Calculated properties

ordered Ba0.25Ca0.75S (space group P4/mmm)
functional: SevenNet-l3i5 (machine-learned potential)
volume: 26.4 Å³ per atom